Simulation summary

r2SCAN gives the (111) surface of L12 TiAl3 in Pm-3m (11.4 Å film) a workfunction of 4.48 eV.